Calculated properties

Compound	Space group	System	Method	Remark	Result	measured
Ga4TeSe2S	P3m1	neutral Te-on-Se antisite (site 1 of 2), 32-atom cell	HSE06@PBE	-	computed largest spacing between adjacent energy levels near the Fermi level 1.086 eV; computed HOMO-LUMO gap 1.086 eV	-
rhombohedral C2HfSi	No. 160	phosphorus substitutional on carbon (next to 3 Hf and 1 Si), with 3.85% phosphorus and +2.25% equibiaxial strain parallel to (0001) in the ordered crystal's frame	DFT-PBE	doubtful: the moment doesn't fit the electron count, so bands are partly filled on this k-mesh	computed largest spacing between adjacent energy levels near the Fermi level 0.821 eV; computed HOMO-LUMO gap 0.000 eV	-
orthorhombic AlBGa2N4	No. 38	-	DFT-PBEsol	-	mean electronic dielectric constant ε∞ 5.511; directionally averaged long-wavelength refractive index 2.348	-
(0001) trigonal O2Sn surface	No. 154	slab thickness = 8.5 Å	DFT-PBE	-	electron affinity (EA) 5.76 eV	O2Sn (P42/mnm): electron affinity = 4.8 eV
(100) tetragonal Mg5S4Te surface	No. 119	slab thickness = 6.2 Å	DFT-PBEsol	-	surface energy σ 0.57 J/m^2	-
tetragonal GaInSe2	No. 123	-	PET-MAD-S 1.6 (machine-learned potential)	-	volume per atom 23.0 Å^3/atom	-
trigonal Be5O6Zn	No. 157	-	DFT-PBE	-	volume per atom 7.8 Å^3/atom	-
Pt2Pd2GeSi3	Pm	Al substituting for Ge, 1 in 4	DFT-PBEsol	-	electronic density of states near the Fermi level (within about 0.4 eV) 0.255 states/eV per atom	-
triclinic Si	No. 2	phosphorus on a lattice site (site 1 of 4), 1 out of 32	GFN1-xTB (tight binding)	-	computed largest spacing between adjacent energy levels near the Fermi level 0.312 eV; computed HOMO-LUMO gap 0.000 eV	undoped Si (crystalline, Fd-3m): band gap = 1.1 eV
θ-Al2O3	C2/m	(001) surface, 5.5 Å film	DFT (LDA)	-	ionization potential (IP) 6.87 eV	-
Ge4Si	Imm2	-	DFT-PBEsol	-	volume per atom 22.2 Å^3/atom	-
(110) fct CoPt surface	-	slab thickness = 5.6 Å	DFT-PBEsol	-	magnetization M 1.23 μB per atom	-
tetragonal HfO8Si2Zr	No. 119	neutral vacant silicon site (site 1 of 2), pure-element reservoirs, 36-atom supercell	DFT-PBEsol	-	defect formation energy 15.32 eV	-
monoclinic HfS2Se2Sn	No. 10	-	PBE+D3(BJ)	doubtful	G_VRH 17.95 GPa; E_VRH 46.00 GPa; Poisson's ratio (Voigt–Reuss–Hill average) 0.281	-
NbW2SnS8	P-6m2	neutral W vacancy, 36-atom cell, from the pure elements	rSCAN	doubtful: it includes the strain energy of another functional's geometry	defect formation energy 5.15 eV	-
Ga3Al2As3Sb2	R3m	-	DFT-PBEsol	-	cell parameter a 4.144 Å; cell length c 50.86 Å; mass density 4.818 g/cm3; mean nearest-neighbor separation 2.495 Å; separation of the closest pair of atoms 2.447 Å	-